r2SCAN+rVV10 gives the reaction O-Ti(OEt)3* + H → O-Ti(OEt)2* + EtOH (ligand's removal by a hydrogen atom; following O-H* + Ti(OEt)4 → O-Ti(OEt)3* + EtOH; the grafted Ti is bonded to one O of the surface) on α-cristobalite SiO₂(101) slab with 4.9 single Si–OH groups per square nanometer of surface (simulation box cross-sectional area: 1.63 nm2) (remark: not checked against measurements) an activation barrier (from the adsorbed state) of 0.19 eV, a transition-state energy (relative to the separated reactants) of 0.09 eV, a reverse barrier (from the adsorbed products) of 1.00 eV and an overall barrier (largest rise from any state to a later one, desorption included) of 0.73 eV.
r2SCAN+rVV10 predicts that the reaction Si-H + HBr → Si-Br + H2 of one molecule with one Si-H bond in hydrogenated amorphous silicon, with 10% H (modelled as H12Si108) (at one 1.5 Å bond picked as typical, with the attacked Si bonded to H at 1.50, Si at 2.38, Si at 2.39 and Si at 2.41 Å, and the leaving H to 1 Si) (remark: barely checked against measurements; a learned potential made the glass; probably about 0.2 eV too low, to judge by coupled cluster on molecules) has an activation barrier (from the molecule's lowest state beside the bond) of 0.16 eV.